Calculated properties

Within r2SCAN meta-GGA, yttrium on the vanadium site in VN (#187) (remark: a structure wasn't relaxed in its final electronic state) is found to have a Bader charge on Y of 1.67 e, an Y magnetic moment of 0.15 Bohr magnetons, an Ω_rel of 11.5 Å3, a minimum Y-N distance of 2.20 Å and a minimum Y-V distance of 2.69 Å.
Y_i in amorphous Ta50Si20N30 (initially placed in the largest voids and relaxed, averaged over sites) was studied in r2SCAN meta-GGA (remark: a learned potential made the glass), where its q_Bader(Y) at the lowest-barrier saddle point equals 1.64 e, its Y Bader volume in the transition state for the lowest-barrier migration hop equals 13.7 Å3, its magnetic moment of Y at the easiest hop's saddle equals 0 Bohr magnetons and its closest-atom distance from Y at the transition state of the lowest-barrier diffusion hop equals 2.25 Å.
A surface Y atom (bonded to 5 O and F, and to Cl of the adsorbate; 1.4 Å below the adsorbate-free surface's top heavy atom; one of 2 alike) beside reacted MoO2Cl2 (split into ClMoO2 (on O and Y) and Cl (on Y)) on fluorinated bixbyite Y2O3(111) slab with 3.1 bridge-site F atoms per nm² of surface (at a coverage of 0.52/nm²) was studied in r2SCAN on r2SCAN+rVV10 geometries (remark: other products may be lower), where its Bader atomic charge q(Y) in the electronic ground state equals 2.23 e, its QTAIM charge of Y in the presence of the core hole, including the hole's charge equals 2.53 e and its spread of initial-state Y 3d5/2 binding-energy shifts over like sites (maximum minus minimum) equals 0.12 eV.
Within r2SCAN meta-GGA, vacancy-mediated migration of yttrium in Re (#194) (substitutional on the Re site, paired with V_Re) is found to have a net atomic charge of Y from Bader analysis, lowest-energy state of 1.35 e, a magnetic moment of the yttrium atom in the minimum-energy configuration of 0 Bohr magnetons, a relaxation volume Ω_rel of the lowest-energy state of 3.5 Å3 and a d_min(Y-Re) in the lowest-energy configuration of 2.64 Å.
Within r2SCAN meta-GGA, yttrium on the aluminum site in AuAl2 (#225) is found to have a Bader charge on Y of 1.68 e, an Y magnetic moment of 0 Bohr magnetons, an Ω_rel of 17.2 Å3, a minimum Y-Au distance of 2.76 Å and a minimum Y-Al distance of 3.11 Å.
Within r2SCAN+rVV10, Y adatom on a free-standing 1T-TiS2 monolayer containing a single top-layer S vacancy (relaxed adsorption configuration, approached from below) is found to have a Bader charge of Y of 1.88 e, a minimum Y–S distance of 2.46 Å and a minimum Y–Ti distance of 3.54 Å.
Within r2SCAN meta-GGA, the yttrium-hydrogen pair (Y_Sn–H_i) in alpha-SnO (charge 0, atom: Y with 1 H at 2.06 Å and 4 O at 2.22 to 2.23 Å, part of the defect) is found to have a ground-state q_Bader(Y) of 2.10 e.
Yttrium on the tantalum site in TaN (#187) was studied in r2SCAN meta-GGA, where its Bader charge on Y equals 1.63 e, its Y magnetic moment equals 0.1 Bohr magnetons, its minimum Y-N distance equals 2.32 Å and its minimum Y-Ta distance equals 2.90 Å.